First-principles data

Within DFT (r2SCAN), Pd₅HgSe (space group No. 123) is found to have a perceptual lightness L* of 82, a redness (a*) of 0.00, a CIELAB b* of 3 and a chroma C* of 3.
Within DFT (r2SCAN), CaScMgIn (space group No. 216) is found to have a volume-specific absorption cross-section σ_abs/V of a small sphere in H₂O (400–700 nm) of 19 μm²/μm³ and a volume-specific absorption cross-section σ_abs/V of a small sphere in H₂O (700–1350 nm) of 6.2 μm²/μm³.
Within DFT (r2SCAN), cubic perovskite NdAlO3 (space group Pm-3m) is found to have a K/μ of 1.42, a compressional wave velocity of 7.84 km s⁻¹, a shear wave velocity of 4.72 km s⁻¹, an average elastic wave velocity vm of 5.22 km s⁻¹, a characteristic Debye temperature Θ of 709 K and a theoretical minimum κL of 2.0 W/mK.
TiNi₂B₄ (space group No. 71) was studied in DFT (r2SCAN), where its B0 equals 264 GPa.